Calculated properties

the gas-phase dissociation VF4⁻ → VF3⁻ + F
functional: ωB97M-V//ωB97X-D3(BJ)
remark: not checked against measurements
D(0 K): 5.94 eV

gas-phase dissociation EtPO3H2⁺ → CH3CH2PO2OH⁺ (rearranged) + H, parent molecule: ethylphosphonic acid
functional: ωB97M-V//ωB97X-D3(BJ)
remark: not checked against measurements
D(0 K): 2.17 eV

the gas-phase dissociation i-C3F7OCH3⁻ (in loosely held pieces) → CF3CF(O)CF3 + CH3⁻, parent molecule: heptafluoroisopropyl methyl ether
functional: ωB97M-V//ωB97X-D3(BJ)
remark: not checked against measurements
D(0 K): 4.32 eV

anion dissociation (TaHCl₂⁻ → TaHCl + Cl⁻, gas phase)
functional: ωB97M-V//ωB97X-D3(BJ)
remark: not checked against measurements; a ground state's spin is unsure
D(0 K): 2.81 eV

gas-phase dissociation TeMe(NHMe)⁺ → Te(NHMe)⁺ + CH3
functional: ωB97M-V//ωB97X-D3(BJ)
remark: not checked against measurements; a ground state's spin is unsure; spin-contaminated
D(0 K): 2.55 eV

the gas-phase dissociation OH⁺ → O⁺ + H
functional: ωB97M-V//ωB97X-D3(BJ)
remark: not checked against measurements
D(0 K): 5.20 eV

the gas-phase dissociation SnCl3(NMe2)⁻ → SnCl2(NMe2)⁻ + Cl
functional: ωB97M-V//ωB97X-D3(BJ)
remark: not checked against measurements
D(0 K): 2.15 eV

gas-phase dissociation Ti(MeCp)Cl3⁻ → TiCl3⁻ + MeCp
functional: ωB97M-V//ωB97X-D3(BJ)
remark: not checked against measurements
D(0 K): 3.16 eV